First-principles data

[PBEsol] Ga5P3As2 in C2, (100) surface, 8.7 Å film: valence band maximum below the vacuum level = 4.92 eV
[LDA] TlNi2Se2 in I4/mmm, (101) surface, 11.0 Å film: WF = 4.91 eV
[AM05] NbTa7C8 in P2/m: density of electronic states g(E) within roughly 0.4 eV on either side of the Fermi level = 0.316 states/eV per atom
[r2SCAN] cotunnite HfO2 in Pnma, (010) surface, 4.9 Å film: CBM depth below vacuum = 2.67 eV; vs measured: HfO2 (phase not stated): electron affinity 2.7 eV
[rev-vdW-DF2] CuCa2O3 in Immm, Li substitutional on Cu, 1 in 5: density of electronic states g(E) within roughly 0.4 eV on either side of the Fermi level = 0.116 states/eV per atom
[r2SCAN+D3(BJ)+SOC] Au4Nb in I4/m: theoretical energy band gap = 0.00 eV
[PBEsol] Fe2Ir in Cmcm, (010) surface, 13.2 Å film (remark: not the ground state; doubtful): theoretical energy band gap = 0.00 eV
[PBEsol] FeCo2AlC in P2/m, Ni substituting for Fe, 1 in 6: substitution energy = 0.03 eV
[WC] BiInCsH in P3m1, (11-20) surface, 9.5 Å film: CBM depth below vacuum = 2.61 eV
[r2SCAN+SOC] Au4Y in C2/m, Ag substitutional on Au, 1 in 24 (remark: doubtful: it includes the strain energy of another functional's geometry): substitution energy = 0.29 eV
[SevenNet-0 (machine-learned potential)] SrMgLaIn in P4mm: elastic stiffness c44 = 15.44 GPa, polycrystalline Poisson's ratio ν (Hill average) = 0.356, vL (polycrystal) = 3.171 km/s, polycrystalline transverse sound velocity = 1.498 km/s, ΘD (elastic) = 156.7 K
[PBEsol] Al4Pt4Ba in I4/m: theoretical energy band gap = 0.00 eV
[r2SCAN] Al2Hf6N in Fm-3m: density of electronic states g(E) within roughly 0.2 eV on either side of the Fermi level = 0.857 states/eV per atom
[r2SCAN+D3(BJ)] PtSSe in P-3m1, sheet, 2 layers: average nearest-neighbor distance = 2.439 Å, thickness between the outermost atoms = 8.120 Å, mean interlayer spacing ⟨d⟩ = 5.599 Å
[r2SCAN] Ni2Pt2Co3Fe3 in P4mm, (110) surface, 3.9 Å film: WF = 4.97 eV
[MS2] CaMg3Mo4O16 in C2: theoretical energy band gap = 2.87 eV